Computed values

Formula, Symmetry, System, Functional, Remark, Result
bare GaN(10-10), -, "surface N atom (bonded to H and 3 Ga; level with the adsorbate-free surface's top heavy atom) beside reacted HF (split into F (on Ga) and H (on N)), coverage 1.01 per nm²", r²SCAN+rVV10, other products may be lower, bond length N-H 1.02 Å; shortest bond length N-Ga 1.93 Å; longest bond length N-Ga 1.95 Å
hexagonal TaB2, -, -, r2SCAN meta-GGA, not checked against measurements, Fermi surface area summed over both spins 53.2 Å⁻²; mean Fermi velocity 10.2 ×10⁵ m/s; density of states at the Fermi level 0.311 states/(eV atom)
the gas-phase dissociative electron attachment e⁻ + RuBr(CO)4 → RuBr(CO)3⁻ + CO, -, -, B2GP-PLYP-D3(BJ)//ωB97X-D3(BJ), not checked against measurements, thermochemical threshold energy at 0 K -2.03 eV
"model native oxide of Cu: Cu2O(100), bridging OH coverage 5.6 per nm²", -, "reaction Ru(dmpd)2 → C14H21Ru* + H* (by C-H scission; Ru(dmpd)2 = bis(2,4-dimethylpentadienyl)ruthenium), 1.43 nm² of surface per supercell", rev-vdW-DF2//r²SCAN+rVV10, not checked against measurements, reaction energy (from the separated reactants to the adsorbed products) 0.50 eV
"three-step thermal ALD of NiSi2 with NiCl2, SiCl4 and H2 pulses, in that order, on Si-terminated NiSi2(111)", -, "doses: 10 Pa for 2 s then 100 Pa for 10 s then 100 Pa for 10 s, with 5 s purges", a mean-field microkinetic model on optB88-vdW//rev-vdW-DF2 (worse than guessing on published processes), "this model missed its lab check; growth from the precursor alone may be false; some by-products' volatility is assumed; saturation is unsure, as dense layers rebuild the surface; unlimited, CVD-like growth from an endless supply of gas, off the film's composition, with solid NiCl2 favoured", net Ni growth per cycle (300 °C) 0.67 atoms/nm²; net Si growth per cycle (300 °C) 0.00 atoms/nm²
amorphous ternary oxide containing indium and zinc in a mole ratio of 1 to 3, -, "O atom (bonded to 1 In and 3 Zn; 3.44 Å from the defect) at an O vacancy (charge +2; the missing O was bonded to 3 In and 1 Zn; nearest metals In at 2.0 Å, In at 2.2 Å, In at 2.6 Å, Zn at 2.8 Å and Zn at 2.9 Å)", HSE06 on r²SCAN geometries, such values missed their lab check; a learned potential made the glass; includes a lasting rearrangement of the glass, quadrupole coupling C_Q of ¹⁷O 3.83 MHz
an isolated pair of neutral Cd and Lu atoms, -, "lowest electronic state found, classical scattering by the repulsive part of the potential, by centre-of-mass energy", scalar-relativistic MP2, not checked against measurements, momentum-transfer cross section (at 100 eV) 5.21 Å²
low-density a-InGaZnO4 (ρ = 5.24 g/cm³), -, "H atom (neighbours Ga at 1.63 Å (which has 3 O), Zn at 1.76 Å (3 O); nearest O at 2.65 and 2.70 Å) at an O vacancy holding one H (charge -1; as H on metal; the missing O was bonded to 1 In, 1 Ga and 1 Zn; nearest metals Zn at 1.6 Å, Ga at 2.1 Å, In at 2.7 Å, In at 3.6 Å and In at 3.7 Å)", LAK on r²SCAN geometries, "such values missed their lab check, which had only other elements; a learned potential made the glass; metals trap two of the electrons, and in HSE06 such forms are almost never as stable as charge +1; includes a lasting rearrangement of the glass", quadrupole coupling C_Q of ²H 0.098 MHz; field-gradient asymmetry η 0.03
W, Im-3m, "Mo on W's site at the ⟨100⟩ edge dislocation, Burgers vector ⟨100⟩, line along ⟨011⟩, glide plane (011), one defect per 8.9 Å of line", r²SCAN on PBEsol geometries, this method missed its lab check, binding energy to the dislocation (positive if they attract) 0.24 eV
sinoite (Si2N2O), -, "Ru(i) migration, path: the lowest for long-range travel along one line, charge +1", HSE06 hybrid DFT, a rival form or path lies close; not checked against measurements, migration volume (positive if pressure raises the barrier) 6.0 Å³
OH-terminated amorphous Ta2O5 (4.7 OH nm⁻²), -, "reaction O-H* + HfCl4 → O-HfCl3* + HCl at a full inhibitor layer of bis(dimethylamino)dimethylsilane (bound by SiMe2(NMe2)2 + H* → SiC4H12N* + C2H7N; 3.1 per nm²), 1.27 nm² of surface per supercell", rev-vdW-DF2//r²SCAN+rVV10, not checked against measurements; one patch of a glass that a learned potential made; the separated products may be too high; the slab has a lower form, reaction energy (from the separated reactants to the separated products) 1.12 eV
clean Si(001)-(2×1) under +3.0% biaxial strain, -, "reaction Si2H6(g) → Si2H5* + H* (dissociative adsorption) at the two atoms of one dimer (bare Si and bare Si), slab model with a 2.51 nm² lateral cell", RPBE//r²SCAN+rVV10, r2SCAN+rVV10 missed its lab check on barriers, activation barrier (from the adsorbed state) 0.00 eV; transition-state energy (relative to the separated reactants) 0.14 eV; reverse barrier 1.85 eV; overall barrier (largest rise from any state to a later one) 0.14 eV
the reactant complex of the gas-phase ligand exchange ZrF4 + SiH3N(CH3)2 → Zr(N(CH3)2)F3 + SiH3F, -, singlet, r²SCAN-D4//ωB97X-D3(BJ), not checked against measurements, enthalpy at 298 K relative to the separated reactants -82.3 kJ/mol
gaseous GaBr3, -, name: gallium tribromide, ωB97M-V//ωB97X-D3(BJ), -, change in the cation's energy on relaxing from the neutral's geometry -0.63 eV; change in the anion's energy on relaxing from the neutral's geometry -1.30 eV
reaction CpH* → (Cp)* + H* on Ni-terminated δ-Ni2Si(100) (axes b < a < c), -, -, harmonic transition-state theory on r²SCAN+rVV10//rev-vdW-DF2, the same calculation in rev-vdW-DF2 missed its lab check on barriers, "log10 of the forward rate constant in s⁻¹ (200 °C) 3.5; log10 of the forward rate constant in s⁻¹ (300 °C) 5.3; log10 of the forward rate constant in s⁻¹ (400 °C) 6.5; log10 of the backward rate constant in s⁻¹ (300 °C, per site at unit coverages) 6.7; log10 of the reaction probability per collision from the gas (300 °C) 0.0"
monoclinic HfO2, "P21/c, No. 14", "Sn(Hf)-N(i) pair, charge -3, on the O site with 3 Hf at 2.04 to 2.14 Å, atom: Sn with 6 O at 2.04 to 2.32 Å and 1 N at 2.14 Å, part of the defect", r2SCAN meta-GGA, -, Bader charge of Sn (ground state) 2.44 e
monoclinic Ga2O3, -, "Mn(Ga), charge 0, spin 2, on the Ga site with 6 O at a mean 2.00 Å, about C1 symmetry, nucleus: Mn with 6 O at 1.92 to 2.21 Å, part of the defect and with the most spin", PBEsol on HSE06 geometries, not checked against measurements, quadrupole coupling eQVzz/h of ⁵⁵Mn -50.2 MHz
reaction TiCpCl3* + SiH3* → TiCpCl2* + SiH3Cl* on Si-terminated TiSi(210) (axes b < c < a), -, -, RPBE//rev-vdW-DF2, -, activation barrier from the separately adsorbed reactants 0.24 eV
vapor-phase ligand metathesis of ZrCl4 with SiH2Cl2 giving ZrHCl3 and SiHCl3, -, -, transition-state theory with Eckart tunneling on CCSD(T)//ωB97X-D3(BJ), "not checked against measurements; a lower saddle may exist; its basis overbinds saddles with such heavy atoms, so the barrier is probably too low", "log10 of the rate constant in cm³ molecule⁻¹ s⁻¹ (100 °C, high-pressure limit) -29.2; log10 of the rate constant in cm³ molecule⁻¹ s⁻¹ (200 °C, high-pressure limit) -26.2; log10 of the rate constant in cm³ molecule⁻¹ s⁻¹ (300 °C, high-pressure limit) -24.2; log10 of the rate constant in cm³ molecule⁻¹ s⁻¹ (400 °C, high-pressure limit) -22.7"
one H sitting in an O vacancy of amorphous In-Ga oxide having In:Ga = 1:1, -, "one H–Ga bond (1.61 Å) and one H–In bond (2.26 Å), first O neighbour of H at 2.65 Å, defect in the +1 charge state", r2SCAN meta-GGA, a learned potential made the glass; this method's wavenumbers just missed their lab check, highest harmonic wavenumber of H 1712 cm-1; Bader charge of H -0.47 e
Co, "P63/mmc, No. 194", "[2-1-10] tensile test under a steady hydrostatic tensile preload of 2 GPa, otherwise free to deform, stress and strain zeroed after preloading", DFT (PBEsol), -, "lowest phonon frequency (over a small supercell's wavevectors without the translations, negative if imaginary, at 7.5% tensile strain) 3.20 THz"
gas-phase dissociative ionization e⁻ + HfCl(NMe2) → HfCl + NMe2⁺ + 2 e⁻, -, -, CCSD(T)//ωB97X-D3(BJ), "not checked against measurements; the spin-orbit correction may lower a closed shell slightly too much; a ground state's spin is unsure; the ion is taken intact, though it has a lower isomer", thermochemical threshold energy at 0 K 13.12 eV
"the aqueous conversion of [La(HO2)(OH)(H2O)6]⁺ (distorted capped square antiprismatic, singlet, ligand bound by 1 O and 1 OH, protonated at coordinated O) to [La(HO2)(OH)(H2O)5]⁺ (square antiprismatic, singlet, ligand bound by 1 O and 1 OH, protonated at coordinated O)", -, "balanced by liquid water; ligand, in any protonation state: peroxide", r²SCAN-D4/SMD//B3LYP-D4 with no outer waters, not checked against measurements, standard Gibbs energy change at 25 °C -1.1 kJ/mol
gas-phase oxidative addition Rh(C2H4)Cp + HCl → RhH(C2H4)CpCl, -, -, r²SCAN-D4//ωB97X-D3(BJ), the same calculation in ωB97M-V missed its lab check on transition metals' reaction enthalpies, reaction enthalpy at 298 K -151.8 kJ/mol
amorphous In-Ga-Zn-O (In:Ga:Zn = 1:4:1), -, "Ga atom (bonded to 5 O at 1.87 to 2.02 Å), quenched structure 2, no defects", HSE06 on r²SCAN geometries, such values missed their lab check; a learned potential made the glass, quadrupole coupling C_Q of ⁷¹Ga -17.3 MHz
solution-phase reaction HF + Si(OH)2(GeH3)2 → SiF(OH)2(GeH3) + GeH4 (solvent: water), -, "undissociated solutes at 1 mol L⁻¹ in pure water, no explicit solvent molecules", PBE0-D3(BJ)/SMD//B3LYP-D4, checked against only a few measurements; the continuum hydrates HF too weakly, Gibbs energy of reaction at 25 °C -128.3 kJ/mol
gaseous TaHF4⁺, -, "doublet, rearranged, cation of: tetrafluorohydridotantalum", ωB97X-D3(BJ), -, Hirshfeld charge on the Ta atom 1.13 e; Hirshfeld charge on the H atom 0.32 e; least positive Hirshfeld charge on one F atom -0.16 e; most positive Hirshfeld charge on one F atom -0.03 e; Hirshfeld spin population on the Ta atom 0.93; Hirshfeld spin population on the H atom 0.00
amorphous SiO2 with 4.1 OH per nm², -, "reaction C7H18NO2Si* + H* → C3H9N + C4H10O2Si* at a full inhibitor layer of (3-aminopropyl)triethoxysilane (bound by APTES + H* → SiC7H18NO2* + C2H6O; 1.4 per nm²), 1.45 nm² cell", r²SCAN+rVV10, one patch of a glass that a learned potential made; the saddle covers only part of the step; the slab has a lower form, Bader charge of the reacting O atom at the transition state -1.52 e; Bader charge of the reacting H atom at the transition state 0.33 e; Bader charge of the reacting C atom at the transition state -0.71 e; Bader charge of the reacting Si atom at the transition state 3.25 e
"Zr(OH)3-NH2 + H2O reaction (aq, Zr–N cleavage, cluster model of oxidized Zr nitride surface)", -, "3 extra explicit H2O, pure water, hydrolysis reaction", PBE0-D3(BJ)/SMD//B3LYP-D4, this method missed its lab check; includes the metal's uptake of water; the metal may hold too few waters, "Gibbs energy of the reactant complex relative to the separated reactants (25 °C) -88.7 kJ/mol; Gibbs energy of the transition state relative to the separated reactants (Zr-N breaks, 25 °C) -45.6 kJ/mol; Gibbs energy of the product complex relative to the separated reactants (25 °C) -74.4 kJ/mol"
initially clean (0001) facet of α-phase Al2O3 with HCl adsorbed to a surface density of 0.7 × 10¹⁴ molecules/cm², -, "reaction HCl(g) → HCl(surface, split or whole), periodic surface cell, 1.37 nm² in area", RPBE//r²SCAN+rVV10, not checked against measurements, mean reaction energy (from zero up to this coverage) -1.81 eV
AlN, "P63mc, No. 186", "cleavage through a sheet of Mg on Al sites in the (10-10) plane, hexagonal wurtzite, magnesium at 1.62 atoms per nm² or 1 per 4 primitive cells in the plane, uncharged cell, split between atomic planes 1.79 Å apart exposing Al and N on both surfaces, Mg on the relaxed free surface after separation", r2SCAN meta-GGA, -, Bader charge of Mg 1.64 e; shortest Mg-N distance 1.983 Å; height of Mg above the outermost host atom 0.10 Å; magnetic moment of Mg 0.00 μB
H3PO4-promoted Si–N hydrolysis of the silicon nitride model cluster Si(NH2)F2-NHSiH3 in water, -, "explicit solvation by 3 further H2O, 1 mol dm⁻³ etchant, associative mechanism as an alternative to the lowest route found", ωB97M-V/SMD//B3LYP-D4, this method missed its lab check; ωB97M-V's Si-N barriers are far below those from measured etch rates, Gibbs energy barrier at 25 °C (largest rise from the reactants or any minimum reached first) 48.6 kJ/mol